Computed values

## CoAu3Sb8 [R-3]
r²SCAN results
computed band gap: 0.0 eV

## AlAs$_3$In$_2$ [Cmc2$_1$, No. 36]
DD-RSH-CAM with spin-orbit coupling results
computed smallest vertical gap relative to the band gap E$_g$, both from DD-RSH-CAM: 0.00 eV

## AlAs$_2$La [I-42d, No. 122]
HSE06+D3 results
magnetic moment: 0.0 Bohr magnetons per atom

## NbNi$_6$Zr [Cmmm, No. 65], (201) slab, spin polarisation off
GGA-PBEsol results
work function Φ: 4.4 eV

## Sc2Ti8C9 [C2/m]
r²SCAN results
ΔE$_f$: -0.9 eV atom⁻¹

## Bi4Sc3InO16 [P2]
r²SCAN results
magnetic moment: 0.0 Bohr magnetons per atom

## CeSi$_2$ [I4$_1$/amd, No. 141], elements: metals
r²SCAN results
remark: another defect is cheaper
lowest energy change on exchanging the positions of two dissimilar atoms: 5.22 eV

## GeSc$_2$ [Pnma, No. 62]
r²SCAN results
ΔE$_f$: -0.7 eV atom⁻¹

## AcLaO$_3$ [P3m1, No. 156]
r²SCAN+rVV10 results
shear elastic modulus: 42 GPa
Young's modulus (Y): 112 GPa

## InSe$_2$Tl [P6$_3$/mmc, No. 194]
HSE results
computed direct gap E$_g$^dir: 1.25 eV
computed SOC-corrected band gap: 0.20 eV
lab value: InSe2Tl (I4/mcm): band gap = 1.22 eV (single crystal, 300 K, indirect); InSe2Tl (TlSe type, I4/mcm): smallest direct gap = 1.36 eV (single crystal, forbidden direct transition, extrapolated to zero pressure, optical absorption)

## BeAgLiGeS4 [Pc], Ga dopant on a Ge site (Ga_Ge)
the study of a defect (r²SCAN, against HSE06's band edges, with one trapped carrier's self-interaction removed) results
ΔH$_f$ of the defect at E$_F$ = E$_{VBM}$ + E$_g$/2 in its most favorable growth limit: 0.04 eV

## Ba5Sr3Ca8Si8 [Pm]
r²SCAN+rVV10 results
average volume per atom: 32 Å^3/atom